Calculated properties

pre-reaction complex of the gas-phase oxidative addition IrCl3 + Si2H6 → Ir(SiH3)2Cl3, triplet by ωB97M-V//ωB97X-D3(BJ) (remark: not checked against measurements; strong spin-orbit coupling is left out) => ΔH(298 K) relative to separated reactants -124.6 kJ/mol
ZnSe (F-43m) with Br on 3.12% of the Se sites (6.9×10²⁰ cm⁻³), periodic array of neutral dopants, at the undoped r2SCAN lattice, no spin-orbit coupling by TASK on r2SCAN geometries (remark: the same calculation in HSE06 missed its lab check) => calculated carrier-induced bandgap shift at matched electron density (undoped host, uniform neutralising background) -0.043 eV
clean rhenium (0001) surface, ordered monolayer of the phosphonic acid C10H6F17O3P (R-PO(OH)2 → RPO3H* + ½ H2, R = 1H,1H,2H,2H-perfluorodecyl), 3.81 molecules per nm², 1 per cell by optB88-vdW on rev-vdW-DF2 geometries (remark: this kind of calculation missed its lab check; such changes were mostly too negative; noisy by about 0.05 eV) => coating-induced work function change -0.43 eV
3C-carborundum in F$\bar{4}$3m, #216, B-on-C substitution paired with a B-on-Si substitution, 3C polytype, charge +1, spin 1/2, about Cs symmetry, nucleus: Si with 3 C at 1.85 to 1.88 Å and 1 B at 1.99 Å, 1.99 Å from the atom with the most spin, mean of 2 alike by r2SCAN on HSE06 geometries (remark: probably depends on the cell's size; the isotropic part lacks core polarization) => isotropic part of the ²⁹Si hyperfine tensor 4.04 MHz, axial spin-dipolar term b of the ²⁹Si A-tensor (A∥ = a$_{iso}$ + 2b) -9.27 MHz
a-InGaO (In:Ga = 3:1), In atom (bonded to 6 O; 3.58 Å from the defect) at interstitial H (charge -1; as a hydroxyl; nearest metals Ga at 2.4 Å, In at 2.6 Å, In at 2.7 Å, In at 2.8 Å and In at 2.9 Å) by r²SCAN (remark: not checked against measurements; a learned potential made the glass; metals trap two of the electrons, and in HSE06 such forms are almost never as stable as charge +1; includes a lasting rearrangement of the glass; without the cell's charged background, about 0.2 eV higher per unit of positive charge; with the core hole its sign may differ) => initial-state In 1s binding energy relative to the average for indium in the defect-free film -0.01 eV, ΔE$_{B}$(In 1s, initial state) with respect to the same site in the defect-free cell 0.06 eV
initially clean bixbyite Y$_{2}$O$_{3}$(111) after adsorption of 1.5 HBr/nm², reaction HBr(g) → HBr(surface, split or whole), 1.94 nm² cell by rev-vdW-DF2//r2SCAN+rVV10 (remark: not checked against measurements) => average reaction energy from zero to this coverage -3.18 eV, ΔE$_{r}$ averaged over the coverage interval starting at 0.5 nm⁻² and ending at this coverage -3.12 eV
tetragonal (P42/nmc) Hf0.5Zr0.5O2 with La on 6.25% of the cation sites and Cl on 3.12% of the anion sites, stress-free, one quasi-random Hf15Zr15La2O62Cl2 cell by GGA-PBEsol (remark: the same calculation in r2SCAN+rVV10 missed its lab check; the tetragonal cell is distorted, and is tetragonal only on average) => total energy difference with respect to the polar Pca2_1 polymorph 22.1 meV per formula unit
ZrF$_{4}$ (β polymorph), ($\bar{1}$11) surface, ligand transfer F* + SOCl2 → Cl* + SOFCl, which hands Cl to a top Zr atom (originally bonded to 6 F), 1.80 nm² cell by ωB97M-V//r2SCAN+rVV10 (remark: r2SCAN+rVV10 missed its lab check on barriers; the barrier may be largely the molecule's release from another site) => energy barrier from the adsorbed state 1.55 eV, E$_{TS}$ − E$_{separated}$ reactants 0.73 eV, backward barrier from the adsorbed product state 0.04 eV
2H-MoS2 (P63/mmc) with Re on 4.17% of the Mo sites (7.7×10²⁰ cm⁻³), bulk layered crystal, periodic array of neutral dopants, at the undoped r2SCAN+rVV10 lattice, no spin-orbit coupling by HSE06 on r2SCAN+rVV10 geometries (remark: not checked against measurements) => no. of mobile electrons per dopant atom 1, calculated band gap E$_{g}$ of the undoped host 1.489 eV
surface reaction CH$_{3}$CH$_{2}$OH(ads) → CH$_{2}$CH$_{2}$OH(ads) + H(ads) on Cp-covered Rh(111) (1.9 Cp nm⁻²), 1.57 nm² cell by RPBE//rev-vdW-DF2 (remark: the reactant is unbound in this method, so this means little) => activation barrier relative to the adsorbed reactant 1.03 eV
protonolysis reaction Zr(NH$_{2}$)$_{2}$Cl$_{2}$(g) + NH$_{3}$(g) → Zr(NH$_{2}$)$_{3}$Cl(g) + HCl(g) by ωB97X-D3(BJ) => reaction entropy ΔS$_{r}$ (298 K, 1 bar) -7.8 J/(mol K), zero-point vibrational energy contribution to the heat of reaction -10.3 kJ/mol
the reaction NH* → H* + N* on Si-terminated HfSi(210) (axes b < c < a) by optB88-vdW//rev-vdW-DF2 (remark: not checked against measurements) => ΔE$_{rxn}$ (species adsorbed separately) 0.36 eV